{"compound": "monoclinic HfO2", "space_group": "#14", "system": "Mg(Hf), overall spin moment 1 μB when the defect charge is -1, 0 μB when it is -2", "method": "r2SCAN", "remark": "one charge is never the lowest (negative U); such values missed their lab check", "effective phonon frequency ħΩ for charge state -1 in the -1/-2 configuration coordinate diagram [meV]": 21, "relaxation energy in charge state -2, from the equilibrium geometry of charge state -1 [eV]": 0.98, "Huang–Rhys factor in charge state -2, starting from the geometry of charge state -1": 25, "effective phonon frequency ħΩ for charge state -2 in the -1/-2 configuration coordinate diagram [meV]": 33, "emission linewidth at 0 K for electron capture by the -1 charge state [eV]": 0.55}